Computed values

r2SCAN meta-GGA run on trigonal Mo1 S2 Se4 Sn2 in P-3m1, trigonal finished: density of states within about 0.2 eV of the Fermi level = 0.223 states/eV per atom, spin polarisation near the Fermi level = 87.41 %, largest spin moment on one atom = 1.966 μB
r2SCAN meta-GGA run on orthorhombic La1 Pd1 Pt4 in Cmmm, orthorhombic, on the lattice of LaPdNi4 finished: density of states within about 0.2 eV of the Fermi level = 0.563 states/eV per atom
r2SCAN meta-GGA run on cubic Ni1 Ti3 in Pm-3n, cubic finished: density of states within about 0.2 eV of the Fermi level = 1.259 states/eV per atom
BEEF-vdW run on tetragonal As2 Co1 La1 Ru1 in I-4m2, tetragonal finished: density of states within about 0.2 eV of the Fermi level = 0.580 states/eV per atom
r2SCAN+SOC run on tetragonal N3 Y1 Zr2 in I4/mmm, tetragonal, -1% biaxial strain in the (001) plane finished: density of states within about 0.2 eV of the Fermi level = 0.253 states/eV per atom, energy relative to the unstrained cell = 4.414 meV/atom, mean in-plane stress, positive in tension = -5.618 GPa
GGA-PBEsol run on InAsO2 in R-3m, on the lattice of InScO2 finished: density of states within about 0.2 eV of the Fermi level = 0.180 states/eV per atom, mean Fermi velocity = 9.176 10⁵ m/s
GGA-PBEsol run on rhombohedral Co2 Ge2 Ni1 in R3m, rhombohedral, +0.8% uniaxial strain along [11-20] finished: density of states within about 0.2 eV of the Fermi level = 0.505 states/eV per atom, energy relative to the unstrained cell = 0.394 meV/atom, uniaxial stress, positive in tension = 1.271 GPa
r2SCAN+SOC run on rhombohedral Al1 C1 Ti2 in R-3m, rhombohedral finished: density of states within about 0.2 eV of the Fermi level = 0.326 states/eV per atom, mean Fermi velocity = 4.364 10⁵ m/s
r2SCAN+rVV10 run on orthorhombic C1 S3 Sc4 in Cmmm, orthorhombic finished: density of states within about 0.2 eV of the Fermi level = 0.306 states/eV per atom
r2SCAN meta-GGA run on V4ZnInN2 in P-6m2 finished: density of states within about 0.2 eV of the Fermi level = 0.705 states/eV per atom
HSE06 hybrid DFT run on cubic Co3 Si1 in Pm-3m, cubic, +0.75% biaxial strain in the (111) plane finished: density of states within about 0.2 eV of the Fermi level = 0.274 states/eV per atom, spin polarisation near the Fermi level = -5.15 %, largest spin moment on one atom = 1.776 μB, energy relative to the unstrained cell = 1.582 meV/atom, mean in-plane stress, positive in tension = 2.836 GPa
r2SCAN+rVV10 run on hexagonal Sc3 Si1 in P6_3/mmc, hexagonal finished: density of states within about 0.2 eV of the Fermi level = 1.375 states/eV per atom
DFT-LDA run on WAg5 in R32 (remark: doubtful: the cells may be in different spin or electronic states, so their differences needn't come from the stated change) finished: density of states within about 0.2 eV of the Fermi level = 1.008 states/eV per atom
HSE06 hybrid DFT run on tetragonal Mo1 V7 in I4/mmm, tetragonal finished: density of states within about 0.2 eV of the Fermi level = 1.109 states/eV per atom
HSE06 hybrid DFT run on fluorite-type PtSn2 finished: density of states within about 0.2 eV of the Fermi level = 0.267 states/eV per atom, mean Fermi velocity = 10.68 10⁵ m/s
HISS run on trigonal Ba1 Cu2 Si2 Sr1 in P-3m1, trigonal, on the lattice of BaCaCu2Si2 finished: density of states within about 0.2 eV of the Fermi level = 0.609 states/eV per atom